- Ge3O4 (Pbam): DFT (r2SCAN) cell volume per atom 13.0 Å³ per atom
- ZrPbSc2O6 (R3): DFT (PBEsol) strong optical absorption onset E_onset at 10 μm⁻¹ 3.641 eV, R at 589 nm 18.86 %, real part of the complex refractive index at 589 nm 2.535, extinction coefficient k at 589 nm 0.000, real part of the complex refractive index at 193 nm 2.310, extinction coefficient k at 193 nm 2.002
- CsCl-type SrTe (Pm-3m), at 2 GPa: hybrid DFT (HSE06) a 4.004 Å, crystallographic density Dx 5.567 g/cm3, avg. NN distance rNN 3.468 Å, shortest Te–X distance (X in the first shell) 3.468 Å, longest Te–neighbour distance in the first coordination sphere 3.468 Å, relative volume variation -4.623 %; vs experiment: SrTe (rock-salt, Fm-3m) at ambient pressure: density = 4.83 g/cm³
- Au2Co2Ti3Hf (Cm): mBEEF density of states N(E) averaged over approximately EF ± 0.4 eV 0.760 states/eV per atom